DFT results

[GLLB-SC] TeO3 in R-3c, -1.5% uniaxial strain along [0001]: computed smallest direct gap = 3.230 eV
[GW (G0W0 from HSE06)] Ba₂MgSe₂Cl₂ in #139: computed smallest direct gap = 4.179 eV
[DFT-HSE06] Mg₅HgSe₄Te₂ in #156: computed smallest direct gap = 1.387 eV, hole effective mass (harmonic mean over directions) = 0.448 m_0
[PBE0] dilithium oxide (Li₂O) in #225, [110] axis strained uniaxially by +0.8%: computed smallest direct gap = 7.833 eV
[MS2] SnSiGe₂ in #115, external pressure of 2 GPa: computed smallest direct gap = 0.608 eV
[r2SCAN+rVV10] Ga₃AlPAs₃ in #160, under biaxial strain of -1.2% in the (112̄0) plane: computed smallest direct gap = 1.446 eV
[DFT-HSE06] aluminium monoxycarbide (Al₂CO) in #166, external pressure of 3 GPa: computed smallest direct gap = 1.825 eV
[PBEsol+D3(BJ)] Ba₃P₂O₂Se₆ in #164, under biaxial strain of +0.75% in the (0001) plane: computed smallest direct gap = 1.130 eV
[DFT-r2SCAN] aluminium tetraoxycarbide (Al₄CO₄) in #36, [010] axis strained uniaxially by -1%: computed smallest direct gap = 4.487 eV
[rSCAN] rhombohedral lithium metaniobate in #161, strained +1.2% in shear between [0001] and [11̄00]: computed smallest direct gap = 3.984 eV; vs measured: unstrained LiNbO3 (R3c): smallest direct gap = 3.9 eV (single crystal, 298 K, direct transition)
[DFT-r2SCAN] Zn₂SSe in #160: computed smallest direct gap = 2.034 eV
[DFT-HSE06] Ra₂ZnSeO₆ in #225, at the lattice parameters of Ra₂ZnTeO₆ (remark: doubtful): computed smallest direct gap = 0.706 eV